MgCN2 (magnesium cyanamide) in Pnma, no. 62 / SCAN (remark: doubtful: it includes the strain energy of another functional's geometry) / ΔE relative to P63/mmc 30.21 meV per atom